Simulation summary

Formula & Space group & expt. & Functional & Formation energy [eV per atom] \\
\hline
orthorhombic I$_{3}$La & Cmcm, No. 63 & formation enthalpy = -657.3 kJ/mol (298 K) & r²SCAN+rVV10 & -1.8 \\